Task: estimate the r2SCAN result for a neutral Ti antisite on the Te site (next to 2 Ni and 2 Ti) in monoclinic TiNi2Te3 (titanium nickel telluride) [P21/m] (calculated in a cell of 24 atoms).
Answer: electronic DOS in a window of about ±0.4 eV centered on the Fermi energy 0.765 states/eV per atom

Q: What does PBEsol give for Cl substituting for N in trigonal Y9In3N2 (yttrium indium nitride) [P-3m1] (1 out of 4)?
A: The electronic DOS in a window of about ±0.4 eV centered on the Fermi energy is 0.702 states/eV per atom.

Q: What does vdW-DF-C09 give for a (001)-oriented surface of monoclinic intermetallic Zr2NiCu [P21/m] (slab thickness = 11.9 Å)?
A: The work function φ is 2.62 eV.

Q: What does PBEsol give for triclinic H4Mn2P2SO9 [P1] (pair arrangement: intermediate) (remark: not the ground state; doubtful: the reference from which the result counts may be unsound)?
A: The pairwise interaction energy ΔE_int (positive = repulsive) is 0.312 eV.

Task: estimate the r²SCAN+rVV10 result for clinopyroxene NaFeGe2O6 (remark: not the ground state; doubtful: it includes the strain energy of another functional's geometry).
Answer: formation energy per atom -1.88 eV atom⁻¹

Task: estimate the PBEsol result for S substituting for Se in hexagonal Zr5Pb3Se (zirconium lead selenide) [P63/mcm] (1 out of 4).
Answer: electronic DOS in a window of about ±0.4 eV centered on the Fermi energy 0.529 states/eV per atom

Task: estimate the TM result for monoclinic Ti2MnTe6 (titanium manganese telluride) [C2/m].
Answer: calculated band gap 0.00 eV

Q: What does LDA give for Se on a lattice site (site 1 of 3) in open-framework silicon (Si24) (1 out of 36)?
A: The max. atomic spin moment m_s is 0.000 μ_B.

Task: estimate the r²SCAN+SOC result for Sr substituting for Rh in hexagonal intermetallic WRh3 [P63/mmc] (5.56% Sr-doped).
Answer: electronic DOS in a window of about ±0.4 eV centered on the Fermi energy 0.741 states/eV per atom

Task: estimate the HSE06 result for Mn2Pd5Cu [I4/mmm].
Answer: electronic DOS in a window of about ±0.4 eV centered on the Fermi energy 0.387 states/eV per atom, spin polarization near E_F -19.48 % and max. atomic spin moment m_s 4.476 μ_B

Q: What does PBEsol+D3(BJ) give for Sn4Se3S2 [Cm] (remark: doubtful: it includes the strain energy of another functional's geometry)?
A: The formation energy per atom is -0.45 eV atom⁻¹.

Q: What does HSE06 give for N substituting for O (3-fold site) in trigonal CaH12O6Cl2 [P321] (1 out of 12)?
A: The substitutional energy is 4.27 eV.

Task: estimate the HSE06 result for the (100) surface of Hf2Zr3C5 [C2/m] (14.2 Å film).
Answer: work function φ 3.59 eV

Q: What does BLYP give for the (11-20) surface of CaCuZnAl [R3m] (8.5 Å film)?
A: The electronic DOS in a window of about ±0.2 eV centered on the Fermi energy is 0.509 states/eV per atom.

Q: What does HSE06 give for a (001)-oriented surface of tetragonal Ta4NbC4 (tantalum niobium carbide) [I4/m] (slab thickness = 6.7 Å)?
A: The work function φ is 3.44 eV.

Q: What does PBEsol give for a (001) surface slab of intermetallic MoIr2 (approximately 11 Å in thickness, {0001}-oriented with respect to the parent hexagonal axes)?
A: The work function φ is 5.12 eV.

Task: estimate the r²SCANh result for tetragonal germanium diselenide [I-42d].
Answer: calculated largest energy gap near the Fermi level 2.563 eV and calculated HOMO-LUMO gap 2.563 eV
As measured, GeSe2 (amorphous) has an optical gap of 2.1 eV (298 K).

Task: estimate the PET-MAD-S 1.6 (machine-learned potential) result for triclinic Na8Mo2N4SO3 [P1].
Answer: Debye temperature derived from elastic moduli 334.9 K

Task: estimate the rev-vdW-DF2 result for a free-standing 2D crystal of orthorhombic chromium(III) oxychloride [Pmmn] (1L).
Answer: cleaving energy 0.22 J/m2

Q: What does OFR2 give for W substituting for Nb in tetragonal intermetallic YNb2Al4 [I4/mmm] (1 out of 8) (remark: doubtful: it includes the strain energy of another functional's geometry)?
A: The substitutional energy is 0.42 eV.

Q: What does HSE06 give for rhombohedral In5Te2SeS2 [R-3m]?
A: The calculated band gap is 0.00 eV.

Task: estimate the HSE06 result for tetragonal intermetallic U2Ru2Sn [P4/mbm] (remark: doubtful: it includes the strain energy of another functional's geometry).
Answer: formation energy per atom -0.40 eV atom⁻¹

Task: estimate the vdW-DF3-opt2 result for monoclinic CdZn5S4Se2 [Pm].
Answer: calculated largest energy gap near the Fermi level 1.305 eV and calculated HOMO-LUMO gap 1.305 eV

Task: estimate the HSE06 result for a neutral Cu antisite on the Au site (site 3 of 3) in monoclinic intermetallic Ca6Au5Cu [C2/m] (calculated in a cell of 36 atoms).
Answer: electronic DOS in a window of about ±0.4 eV centered on the Fermi energy 0.579 states/eV per atom